compound & symmetry & system & theory & remark & result \\
\hline
(101)-oriented alpha-cristobalite SiO2 with 4.9 Q3 Si-OH surface sites per nm² & - & band of the rock of CH3 bonded to Si (mixed with the antisymmetric Si-C stretch of CH3 bonded to Si; the 3rd highest in wavenumber of 3 such; 2 modes per cell) at the reacting site before the step O-SiMe3* + AlMe3 → O-AlMe2* + SiMe4 (earlier: SiMe3(NMe2) binds at O-H and loses NMe2 as HNMe2), simulation cell of 1.6 nm² & r2SCAN+rVV10 & such values missed their lab check in r2SCAN+rVV10; less sure, as it couples to atoms that were held & min. harmonic freq. in the band 665 1/cm; upper end of the band's harmonic frequency range 694 1/cm \\
bare monoclinic ZrO2(-111) & - & F atom (bonded to C; one of 2 alike) of intact adsorbed CHF3, coverage 0.75 per nm² & r2SCAN on r2SCAN+rVV10 geometries & - & initial-state Bader charge of F (no core hole) -0.66 e; Bader charge on core-ionised F, counting the hole's positive charge 0.09 e; extra electrons in the adsorbate's Bader volumes with the core hole relative to the ground state (overestimate of charge transfer) 0.10; range of initial-state F 1s core-level shifts among like atoms (max − min) 0.18 eV \\
amorphous In-Ga oxide (In:Ga = 3:1) & - & In atom (bonded to 6 O; 3.61 Å from the defect) at interstitial H (charge -1; as H on metal; nearest metals In at 1.8 Å, In at 1.9 Å, Ga at 2.8 Å, In at 3.1 Å and In at 3.4 Å) & r2SCAN & such values missed their lab check, which had only other elements; a learned potential made the glass; usually not the lowest form at this charge & indium-115 quadrupolar coupling C_Q -379 MHz; asymmetry ηQ of the quadrupole coupling tensor 0.54 \\
CH3C(CH)CH adsorbed on the Al/Cu-terminated (101) surface of θ-CuAl2 & - & - & RPBE//rev-vdW-DF2 & the same calculation in rev-vdW-DF2 missed its lab check; the surface itself rearranges & formation energy w.r.t. CH4(g) + H2(g) 5.18 eV \\
fluorite CaF2 & - & diffusion of calcium-site nickel via calcium vacancies, path: the lowest for long-range travel, charge -2 & r2SCAN & a rival form or path lies close; the supercell may bias an open shell's anisotropy; not checked against measurements & biaxial strain sensitivity of the activation energy for migration, (001) plane, tension positive, signed minimum over orientations -165 meV/%; strain derivative of the migration barrier for biaxial strain in the (001) plane (tensile positive), maximum over orientations 11 meV/%; min. dE_m/dε over orientations (uniaxial stress ∥ [110], tensile ε > 0) -81 meV/%; highest change in migration barrier per unit tensile strain over all orientations, uniaxial stress along [110] 87 meV/% \\
Ru(C2H5)Cp(CO)2 adsorbed on Ru(10-15) precovered with 11.8 H per nm² & - & 1.69 nm² cell & RPBE//rev-vdW-DF2 & the same calculation in rev-vdW-DF2 missed its lab check on clean surfaces & adsorption energy ΔE_ads (exothermic negative) 0.68 eV \\
rutile-phase TiO2 containing 2 Y in place of Ti and 1 vacant O site per 8 formula units & - & most stable candidate in the search, (101) layer of P1 symmetry locked in plane to the IrO2 lattice, rutile prototype axes & LDA & not checked against measurements; the rutile cell is partly reconstructed; the film keeps a shear from its dopants' order & unit-cell dimension a 4.616 Å; b-axis lattice constant 4.447 Å; c lattice parameter 3.179 Å \\
hexagonal La2O3 & P-3m1 & Y on La's site next to interstitial O, charge 0, on the O site with 6 La at 2.73 Å & r2SCAN & such values missed their lab check, which had only other elements & average change in lanthanum 3d binding energy from its perfect-crystal value for 2 atoms 3.1 Å from the defect center (initial-state approximation) -0.02 eV; initial-state ΔBE(La 3d) vs. defect-free crystal (single atom at r = 3.4 Å from defect center) 0.04 eV; initial-state ΔBE(La 3d) vs. defect-free crystal (single atom at r = 3.6 Å from defect center) -0.12 eV; initial-state ΔBE(La 3d) vs. defect-free crystal (single atom at r = 4.6 Å from defect center) -0.12 eV \\
bilayer of GaSe-type Ga2SSe (Se-Ga-Ga-S from the bottom) on ZrS2 midway between AbC AbbA and AbC BccB stacking & - & site letters run upward, cations lowercase and anions uppercase, layers constrained to equal in-plane lattice constants & rev-vdW-DF2 & not checked against measurements; sensitive to the choice of valence shells & energy relative to AbC AbbA stacking 21.48 meV per unit cell; perpendicular distance between facing atomic planes of neighbouring layers 3.184 Å \\
tetragonal MoSi2 & I4/mmm, #139 & rhenium diffusing by the vacancy mechanism, replacing molybdenum, with a molybdenum-site vacancy as its partner & RPBE on r2SCAN geometries & the same calculation in r2SCAN missed its lab check; may not be converged with the cell's size; a structure wasn't relaxed in its final electronic state; an upper bound & activation energy of diffusion at a fixed vacancy concentration 5.84 eV \\
Ge(111):H (1 H per top Ge) & - & etch step Cl2(g) → Cl (on a further Ge) + Cl (on a further Ge), with the surface's Ge-Ge and Ge-Ge parted, and Ge-H formed (the first reaction of Cl2 near the Ge-Ge back bond of (*Ge)GeCl3; once the site has reacted with 2 HCl), in-plane cell area of 1.25 nm² & HSE06-D3(BJ)//r2SCAN+rVV10 & its electronic state is in doubt; its k-points omit Γ, so the gap may be too wide & calculated transition-state bandgap of the thin slab with surface states 0.17 eV \\
CH2CNH on Co/Si-terminated CoSi2(110) & - & - & optB88-vdW//rev-vdW-DF2 & the same calculation in rev-vdW-DF2 missed its lab check & adsorption energy ΔE_ads (exothermic negative) -2.43 eV; reaction energy to form it from the gases CH4, NH3 and H2 1.81 eV \\